Ni3Sn-type Ni3In / GGA-PBEsol / average DOS within approximately ±0.4 eV of the Fermi level: 1.157 states/eV per atom / near-EF spin polarization: -20.51 % / maximum site-projected spin moment: 0.188 Bohr magnetons
YLuBiSbO8 (space group C2, monoclinic) / r²SCAN / harmonic mean of the directional hole effective masses: 3.661 m₀ / G_VRH: 69.49 GPa / aggregate Young's modulus Y (VRH): 181.0 GPa / energy relative to the composition-weighted average of YLuBi2O8 and YLuSb2O8 in their C2 forms: 7.056 meV per atom / Poisson's ratio (Voigt–Reuss–Hill average): 0.302 / polycrystalline longitudinal sound velocity: 5.554 km/s
ordered Cd0.5Zn0.5S0.75Te0.25 (space group R3m, rhombohedral), point defect Se_Te, 1 in 4 / GGA-PBEsol / calculated HOMO-LUMO energy gap ΔEHL: 0.000 eV
Ca4FeMnNiC5 (space group Cm, monoclinic) / PET-OMat-S (machine-learned potential) / G_VRH: 29.84 GPa / aggregate Young's modulus Y (VRH): 78.78 GPa / highest zone-center phonon frequency of the computed cell: 1641 cm-1 / Poisson's ratio (Voigt–Reuss–Hill average): 0.320 / polycrystalline longitudinal sound velocity: 5.800 km/s / isotropic aggregate VS: 2.985 km/s
K2NbRuO6 (space group Fm-3m, cubic), neutral point defect H_i, 40-atom cell, from the pure elements / HSE (remark: doubtful: it includes the strain energy of another functional's geometry) / E_form: -1.60 eV
K3Ag3Sb2 (space group R-3m, rhombohedral), point defect Ge_Sb, 1 in 8 / r2SCAN+rVV10 / cell spin magnetic moment: 1 Bohr magnetons / maximum site-projected spin moment: 0.250 Bohr magnetons
CuBiMo2O8 (space group P1, triclinic), neutral point defect Bi_i, 36-atom cell, from the pure elements / HSE (remark: doubtful: the cell isn't fully relaxed) / E_form: 1.54 eV
B2 NiAl (space group Pm-3m), Re substituting for Ni, 1 in 16 / HSE / energy of substitution: 1.26 eV
AuZnGe(110) surface (space group F-43m, cubic), 10.7 Å film / DFT-LDA (remark: doubtful: it includes the strain energy of another functional's geometry) / specific surface energy: 0.94 J/m2
Cd2GeAs4 (space group Pnma, orthorhombic), point defect Mn_Cd, 1 in 8 / GGA-PBEsol / energy of substitution: 0.74 eV
ordered Hf0.5Zr0.5Pd2In (space group P-6m2, hexagonal) / SOGGA (remark: doubtful: it includes the strain energy of another functional's geometry) / formation energy: -0.65 eV per atom
Pb2SO4F2 (space group C2/c), (001) surface, 16.4 Å film / MS0 / E_vac − E_CBM: 1.83 eV
ReSeTe, S substituting for Se (site 1 of 2) in a sheet, 1 in 12 / HISS+SOC (remark: doubtful) / E_vac − E_CBM: 3.69 eV
Sc2GaAlN4 (space group C2/m), neutral Ga vacancy, 32-atom cell, from the pure elements / r²SCAN / E_form: 6.15 eV
LiNiF3 (space group R-3, rhombohedral), neutral point defect V_Ni (site 2 of 2), 40-atom cell, from the pure elements / BEEF-vdW (remark: doubtful: it includes the strain energy of another functional's geometry) / E_form: 2.86 eV
Ba2CaNbO6(010) surface (space group C2/m, monoclinic), 8.9 Å film / GGA-PBEsol / E_vac − EF: 5.63 eV
Ti3Ir2CoInGaAl (space group Pm, monoclinic) / r²SCAN / average DOS within approximately ±0.4 eV of the Fermi level: 0.461 states/eV per atom / near-EF spin polarization: 7.93 % / maximum site-projected spin moment: 0.652 Bohr magnetons
LaNiGe (space group P4/nmm), (100) surface, 4.2 Å film / mBEEF / calculated bandgap: 0.00 eV
LiRhS2(10-10) surface (space group P-3m1, trigonal), 9.3 Å film / HSE / calculated minimum direct band gap: 0.701 eV
Mg4Ag3Ge (space group R-3m, rhombohedral) / OFR2 / average DOS within approximately ±0.4 eV of the Fermi level: 0.281 states/eV per atom
MgIn9Ga2 (space group P4/mmm, tetragonal), neutral point defect V_In (site 3 of 4), 24-atom cell / GGA-PBEsol / average outward movement of the atoms coordinating the defect site: -0.070 Å / greatest distance moved by any host atom: 0.503 Å
Pd3AsSe (space group C2/m, monoclinic) / GGA-PBEsol (remark: without LO-TO splitting) / highest optical phonon frequency at Γ: 274 cm-1
Co3Ni2Ag(11-20) surface (space group P-6m2, hexagonal), 5.1 Å film / HISS (remark: doubtful: the cells may be in different spin or electronic states, so their differences needn't come from the stated change) / average DOS within approximately ±0.2 eV of the Fermi level: 0.208 states/eV per atom / near-EF spin polarization: 8.95 % / maximum site-projected spin moment: 2.027 Bohr magnetons
Y3Ru2In(110) surface (space group P4/mmm, tetragonal), 9.7 Å film / HSE / calculated bandgap: 0.00 eV
TaIr2Ga (space group I4/mmm, tetragonal) / DFT-LDA (remark: doubtful: it includes the strain energy of another functional's geometry) / formation energy: -0.56 eV per atom
B2 RuAl, point defect Mo_Ru, 1 in 16 / HSE / average DOS within approximately ±0.4 eV of the Fermi level: 0.406 states/eV per atom
Ba3Cu2Si4 (space group C2/m, monoclinic) / GGA-PBEsol (remark: without LO-TO splitting) / highest optical phonon frequency at Γ: 369 cm-1
LaNiRuGe2(100) surface (space group I-4m2, tetragonal), 10.2 Å film / GGA-PBEsol / calculated bandgap: 0.00 eV
In2GaBNP3 (space group P1, triclinic) / PBEsol+D3(BJ) (remark: doubtful: it includes the strain energy of another functional's geometry) / formation energy: -0.16 eV per atom
ordered WS0.5SeTe0.5 (space group P3m1, trigonal), neutral point defect V_Se (site 1 of 2), 24-atom cell, from the pure elements / SevenNet-0+D3(BJ) (machine-learned potential) / E_form: 2.95 eV
Fe8Ga (space group I4/mmm) / r²SCAN / volume per atom: 12.0 Å^3/atom
MoRu6, (001) film, about 12 Å thick ({210} on the underlying cubic axes), with Fe for the outermost Ru / r²SCAN / net magnetization: 0.34 μ_B/atom